compound	symmetry	system	functional	remark	result
MnGa2O4	C2/m	(010) surface, 4.5 Å film	r²SCAN	not the ground state	net magnetic moment μ 0.71 μB per atom
AsBaSb(11$\bar{2}$0) surface	P3m1	12.0 Å thick film	MVS	-	vacuum work function 3.21 eV
AlAs$_{2}$In$_{2}$P	P1	Si on the Al site (next to 4 As), on 1 of 4 sublattice sites	HSE	doubtful	theoretical largest spacing between adjacent energy levels near the Fermi level 0.805 eV; total magnetization of the cell 0.000 μ_B; maximum local spin moment 0.000 μ_B
CoNi3Cu4	P-4m2	Pt substituting for Co, 1 in 4	r²SCAN	-	density of electronic states g(E) within roughly 0.4 eV on either side of the Fermi level 0.829 states/eV per atom; spin polarization P close to the Fermi level -56.27 %; total magnetization of the cell 11.41 μ_B; maximum local spin moment 2.002 μ_B
Mo$_{5}$Ta$_{4}$(1 1 0) surface	I4/mmm	13.6 Å thick film	r²SCAN	-	vacuum work function 4.67 eV
Sn4Hf3ZrS12	Pm	-	PET-OMAD-S (machine-learned potential)	-	bulk modulus B$_{0}$ 32 GPa
Au$_{4}$Cu$_{5}$Zn(0 1 0) surface	C2/m	3.9 Å thick film	BLYP	-	density of electronic states g(E) within roughly 0.2 eV on either side of the Fermi level 0.362 states/eV per atom
Ti2Ta	P21/m	-	HSE	-	density of electronic states g(E) within roughly 0.4 eV on either side of the Fermi level 0.838 states/eV per atom